First-principles data

Task: estimate the PBEsol result for a neutral Co_Mn center in CoMnNi6 [C2/m] (32-atom supercell, elemental reference states).
Answer: defect formation enthalpy ΔH_f 0.13 eV

Task: estimate the r2SCAN result for a neutral N_i center in Cu6GeZn5 [P2/m] (24-atom supercell, elemental reference states).
Answer: defect formation enthalpy ΔH_f 2.09 eV

Q: What does MS-PBEl give for a neutral N vacancy (site 1 of 2) in TaWN [P31m] (27-atom cell, from the pure elements) (remark: doubtful: it includes the strain energy of another functional's geometry)?
A: The defect formation enthalpy ΔH_f is 1.00 eV.

Task: estimate the vdW-DF-cx result for a neutral Pd vacancy (site 2 of 4) in YZr2Pd9 [P4/mmm] (24-atom cell, from the pure elements) (remark: doubtful: it includes the strain energy of another functional's geometry).
Answer: defect formation enthalpy ΔH_f 2.55 eV

Task: estimate the r2SCAN result for a neutral Ge_Si center (4-fold site) in GeLa2Ni4Si3 [P-4m2] (30-atom supercell, elemental reference states).
Answer: defect formation enthalpy ΔH_f 0.17 eV

Q: What does PBEsol give for a neutral Pt vacancy in Nb6VPt [I4/mmm] (32-atom cell, from the pure elements)?
A: The defect formation enthalpy ΔH_f is 4.11 eV.

Task: estimate the rev-vdW-DF2 result for a neutral Sn_La center in LaSeSn [P4/nmm] (24-atom supercell, elemental reference states) (remark: doubtful: it includes the strain energy of another functional's geometry).
Answer: defect formation enthalpy ΔH_f 3.88 eV

Task: estimate the HSE06 result for a neutral V_O center (site 2 of 4) in BaO8P2Th [C2/c] (48-atom supercell, elemental reference states) (remark: doubtful: it includes the strain energy of another functional's geometry).
Answer: defect formation enthalpy ΔH_f 4.93 eV

Task: estimate the optB88-vdW result for a neutral C interstitial in RhPd2In4 [I4/mmm] (28-atom cell, from the pure elements) (remark: doubtful: it includes the strain energy of another functional's geometry).
Answer: defect formation enthalpy ΔH_f 3.70 eV

Task: estimate the vdW-DF3-opt1 result for a neutral Li interstitial in Ge8SSe6Te [P1] (32-atom cell, from the pure elements) (remark: doubtful: it includes the strain energy of another functional's geometry).
Answer: defect formation enthalpy ΔH_f 0.03 eV

Q: What does r2SCAN give for a neutral Cu_i center in AuLaS2 [Pbcm] (32-atom supercell, elemental reference states)?
A: The defect formation enthalpy ΔH_f is 1.56 eV.

Task: estimate the r2SCAN+SOC result for a neutral Ru vacancy (site 1 of 2) in Ti4Ru2NiAl9 [P4mm] (32-atom cell, from the pure elements) (remark: doubtful: it includes the strain energy of another functional's geometry).
Answer: defect formation enthalpy ΔH_f 1.84 eV

Q: What does LDA give for a neutral V_O center in AuBa2O6Y [Fm-3m] (40-atom supercell, elemental reference states) (remark: doubtful: it includes the strain energy of another functional's geometry)?
A: The defect formation enthalpy ΔH_f is 2.21 eV.

Task: estimate the PBEsol result for a neutral V_Ti center (next to 3 C) in AsCNTi3 [P-3m1] (48-atom supercell, elemental reference states).
Answer: defect formation enthalpy ΔH_f 5.31 eV

Task: estimate the r2SCAN result for a neutral Bi_Te center in BiSbTe [Pnma] (24-atom supercell, elemental reference states).
Answer: defect formation enthalpy ΔH_f 0.91 eV

Q: What does PBEsol give for a neutral Al_Sr center in AlPt4Si3Sr2 [P-4m2] (30-atom supercell, elemental reference states)?
A: The defect formation enthalpy ΔH_f is 2.88 eV.

Q: What does r2SCAN give for a neutral Pt_Mg center in Ga3MgPt4Sr2 [P-4m2] (40-atom supercell, elemental reference states)?
A: The defect formation enthalpy ΔH_f is 0.65 eV.

Task: estimate the r2SCAN+SOC result for a neutral Zn_Mg center (next to 3 Ir, 1 Mg and 12 Zn) in IrMg3Zn8 [P3m1] (36-atom supercell, elemental reference states) (remark: doubtful: it includes the strain energy of another functional's geometry).
Answer: defect formation enthalpy ΔH_f 0.90 eV

Task: estimate the vdW-DF3-opt1 result for a neutral Br_Au center in AuBr3Cs4 [Cmmm] (32-atom supercell, elemental reference states).
Answer: defect formation enthalpy ΔH_f -3.63 eV

Task: estimate the PBEsol result for a neutral Pd vacancy (next to 4 Al and 8 Pd) in Pd5Au2Al [I4/mmm] (32-atom cell, from the pure elements).
Answer: defect formation enthalpy ΔH_f 1.18 eV

Task: estimate the r2SCAN result for a neutral V_Hf center (site 1 of 2) in Hf3N7Zr4 [C2/m] (42-atom supercell, elemental reference states).
Answer: defect formation enthalpy ΔH_f 2.08 eV

Q: What does r2SCAN give for a neutral V_Al center (site 2 of 3) in Al8CoZr2 [P4/mmm] (33-atom supercell, elemental reference states)?
A: The defect formation enthalpy ΔH_f is 1.56 eV.

Task: estimate the PBEsol result for a neutral V_Se center (next to 1 Pt and 2 Te) in a sheet of PtSe4Te (36-atom supercell, elemental reference states).
Answer: defect formation enthalpy ΔH_f 0.60 eV

Task: estimate the AM05 result for a neutral V_As center (site 2 of 4) in Al3As4In3Sb2 [Cm] (36-atom supercell, elemental reference states) (remark: doubtful: it includes the strain energy of another functional's geometry).
Answer: defect formation enthalpy ΔH_f 2.60 eV